Simulation summary

We ran HSE06 ΔSCF on r2SCAN+rVV10 geometries on a C atom (in CHO; bonded to H and O, and to N of the surface) of reacted CO (turned into CH2NO (with NH2 from the slab, on Si)) on (101) facet of SiO₂ in the α-cristobalite phase capped with 4.9 NH₂ per nm² (coverage 0.61 per nm²) (remark: its lab check passed, but had no case like this; one of several forms of this termination; the surface is metastable, as it has a lower form; other products may be lower; less sure, as electrons probably drifted into a level that the hole pulls down) and found that its core-level C 1s binding energy (from the vacuum level of the adsorbate-free surface, calibrated to one measured line) is 292.53 eV.
When the CsCl-type IrAl(110) / one sheet of graphene / CsCl-type IrAl(110) junction (listed from the bottom up, matched at 4:10:4 surface cells, strained by up to 1.4%, each crystal's close-packed rows turned from the last one's by 6° then 6°, taking the sheet's zigzag rows) is calculated with vdW-DF-cx (remark: the same calculation in r2SCAN missed its lab check; an idealized interface), the work of adhesion (between the graphene and the upper IrAl) is 0.42 J/m².